First-principles data

| Formula | Space group | Case | Theory | Cell volume per atom [A^3/atom] |
|---|---|---|---|---|
| Nb3MoS7Se | P3m1, #156 | +1% equibiaxial strain in (0001) | DFT-LDA | 18.6 |